Calculated properties

We ran r2SCAN on an O atom (bonded to 4 In; 3.60 Å from the defect) at an O vacancy holding two H (charge +2; as one H on metal and a hydroxyl; the missing O was bonded to 4 In; nearest metals In at 1.9 Å, In at 2.4 Å, In at 2.5 Å, In at 2.9 Å and Zn at 3.5 Å) in amorphous In-Zn oxide (In:Zn = 2:1) (remark: not checked against measurements; a learned potential made the glass; without the cell's charged background, about 0.2 eV higher per unit of positive charge; with the core hole its sign may differ) and found that its initial-state contribution to the O 1s binding energy shift from the average over O atoms in the defect-free film is 0.20 eV and its initial-state O 1s core-level binding energy shift relative to the same atom in the defect-free structure is 0.11 eV.